{"compound": "interstitial N atom beneath the NiAl(100) surface with Al termination", "system": "3 N adatoms per cell (4.5 nm⁻²), the most weakly bound one moved to its preferred subsurface site no deeper than 2.15 Å while the rest remain adsorbed", "method": "BEEF-vdW on rescaled rev-vdW-DF2 geometries", "remark": "the same calculation in rev-vdW-DF2 missed its lab check on pure metals", "energy relative to adsorbed N [eV]": 1.89}
{"compound": "a-InGaZnO (In:Ga:Zn = 1:4:1)", "system": "O atom (neighbours Ga at 1.91 Å (which has 5 O), Zn at 2.03 Å (5 O), Zn at 2.06 Å (4 O), In at 2.11 Å (6 O)), undefected host, quenched structure no. 7, broadening width 1 eV, energies corrected to reproduce the experimental peak in ZnO", "method": "r2SCAN with a full core hole", "remark": "such values missed their lab check; a learned potential made the glass", "O K-edge absorption threshold (taken at a cross-section of 0.25 Mb) [eV]": 532.29, "centroid energy of the O K-edge absorption spectrum between 528 and 548 eV [eV]": 538.68, "O K-edge XAS peak position (only peak) [eV]": 537.1}